DFT results

TiAuAl [P63/mmc]
functional: r²SCAN
density: 9.20 g/cm³
energy above competing phases: -39 meV/atom
cohesive energy: 4.44 eV/atom
states at Fermi level: 0.55 per eV per atom

cubic Mg2LiSb [Fm-3m, no. 225]
functional: r²SCAN
density: 3.24 g/cm³
energy above competing phases: 402 meV/atom
cohesive energy: 2.01 eV/atom
states at Fermi level: 0.37 per eV per atom

ThSnTe [P4/nmm]
functional: r2SCAN+rVV10
density: 8.96 g/cm³
energy above competing phases: -125 meV/atom
cohesive energy: 5.26 eV/atom
states at Fermi level: 0.21 per eV per atom

monoclinic Au3AgO6 [Pc, no. 7]
functional: r2SCAN+rVV10
density: 10.30 g/cm³
energy above competing phases: 44 meV/atom
cohesive energy: 3.33 eV/atom

orthorhombic CdLuNaTe3 [Cmcm, no. 63]
functional: r2SCAN+rVV10
density: 6.25 g/cm³
energy above competing phases: 84 meV/atom
cohesive energy: 3.51 eV/atom

NaAg4Sb2 [R-3m]
functional: r²SCAN
density: 7.25 g/cm³
energy above competing phases: 12 meV/atom
cohesive energy: 2.64 eV/atom
states at Fermi level: 0.27 per eV per atom

RbAuSe [Cmcm]
functional: r2SCAN+rVV10
density: 6.39 g/cm³
energy above competing phases: -43 meV/atom
cohesive energy: 3.26 eV/atom

rhombohedral Bi2Te3 [R-3m]
functional: r2SCAN+D3
density: 7.59 g/cm³
energy above competing phases: -64 meV/atom
observed: density 7.642 g/cm³ (tellurobismuthite)

TlSO3Cl [P-3m1]
functional: r²SCAN
density: 3.44 g/cm³
energy above competing phases: 62 meV/atom
cohesive energy: 3.63 eV/atom

tetragonal SnZnAg2S4 [I-4, no. 82]
functional: r²SCAN
density: 4.77 g/cm³
energy above competing phases: -12 meV/atom
cohesive energy: 3.28 eV/atom
observed: density 4.822 g/cm³ (pirquitasite, calculated from X-ray cell, X-ray diffraction)

rhombohedral Nb2CN [R-3m, no. 166]
functional: r²SCAN
density: 8.00 g/cm³
cohesive energy: 7.20 eV/atom
states at Fermi level: 0.423 per eV per atom

tetragonal Zn2KRb2F7 [I4/mmm, no. 139]
functional: r2SCAN+rVV10
density: 4.40 g/cm³
energy above competing phases: 0 meV/atom
cohesive energy: 3.90 eV/atom

orthorhombic Sr(OH)2·H2O [Pmc21, no. 26]
functional: r²SCAN
density: 3.10 g/cm³
energy above competing phases: -13 meV/atom
cohesive energy: 4.10 eV/atom

orthorhombic WSrO2N [Pmma, no. 51]
functional: r²SCAN
density: 8.39 g/cm³
cohesive energy: 6.25 eV/atom
states at Fermi level: 0.22 per eV per atom

hexagonal InAuDy [P-62m, no. 189]
functional: r²SCAN
density: 11.58 g/cm³
energy above competing phases: -58 meV/atom
states at Fermi level: 0.37 per eV per atom

tetragonal InCdPt [P4/nmm, no. 129]
functional: GGA-PBE
density: 10.33 g/cm³
energy above competing phases: 28 meV/atom
cohesive energy: 3.23 eV/atom
states at Fermi level: 0.44 per eV per atom